Calculated properties

formula, symmetry, theory, remark, energy of mixing from Sc2Ge2Se5 and Sc2Ge2S5 in the P-3m1 structure [meV/atom]
Sc₂Ge₂Se₃S₂, P3̄m1, DFT (LDA), doubtful: it includes the strain energy of another functional's geometry, 13.80